V₈Sn, (101) slab, film thickness ~12 Å, {310}-oriented with respect to the parent cubic axes, Pb in place of the outermost Sn by DFT (PBEsol) → density of states within about 0.2 eV of the Fermi energy 1.163 states/eV per atom